DFT results

| Formula | Space group | System | Theory | Remark | Result |
|---|---|---|---|---|---|
| monoclinic hafnium oxide | - | C_O, +3 charge state, spin-1/2, at the O site with 3 Hf neighbors at an average distance of 2.08 Å, near-C1 symmetry | PBEsol on HSE06 geometries | - | total net spin on carbon atoms 0.49 electrons; total net spin on hafnium atoms 0.18 electrons; total net spin on oxygen atoms 0.33 electrons |
| monoclinic zirconia | - | (V_O–C_O) defect complex, charge state -1, total spin 1/2, O sites with CN = 4 (avg. O–Zr 2.21 Å) and CN = 3 (avg. 2.09 Å), point group ≈ C1 | PBEsol on HSE06 geometries | - | total net spin on carbon atoms 0.05 electrons; total net spin on oxygen atoms 0.26 electrons; total net spin on zirconium atoms 0.69 electrons |
| alpha-quartz silica | - | (Ge_Si–C_O) defect complex, -1 charge state, S = 1/2, symmetry close to C1 | r2SCAN on HSE06 geometries | - | total net spin on carbon atoms 0.82 electrons; total net spin on germanium atoms 0.03 electrons; total net spin on oxygen atoms 0.12 electrons; total net spin on silicon atoms 0.04 electrons |
| monoclinic gallium oxide | - | C_O, q = +1, S = 1/2, 3-fold coordinated O site with a mean Ga–O distance of 1.87 Å, approximate Cs symmetry | HSE06 hybrid DFT | this charge is never the stable one | total net spin on carbon atoms 0.61 electrons; total net spin on gallium atoms 0.12 electrons; total net spin on oxygen atoms 0.27 electrons |
| 4H-silicon carbide | - | (N_i–C_i) defect complex, spin-1/2 defect in the 0 charge state, near-C1 symmetry, 4H host | PBEsol on HSE06 geometries | this charge is never the stable one | total net spin on carbon atoms 0.72 electrons; total net spin on nitrogen atoms 0.02 electrons; total net spin on silicon atoms 0.26 electrons |
| diamond cubic silicon | Fd-3m | (V_Si–C_Si) defect complex, +1 charge state, S = 1/2, near-C3v symmetry | PBEsol on HSE06 geometries | sensitive to the k-mesh | total net spin on carbon atoms 0.31 electrons; total net spin on silicon atoms 0.69 electrons |
| carbon | Fd-3m | (V_C–O_C) defect complex, q = -2, S = 1, approx. Cs point group | HSE06 hybrid DFT | - | total net spin on carbon atoms 1.98 electrons; total net spin on oxygen atoms 0.02 electrons |
| wurtzite zinc oxide | P63mc | C_O, +1 charge state, S = 3/2, near-C3v symmetry | DD-PBE0 on HSE06 geometries | this charge is never the stable one | total net spin on carbon atoms 2.00 electrons; total net spin on oxygen atoms 0.56 electrons; total net spin on zinc atoms 0.45 electrons |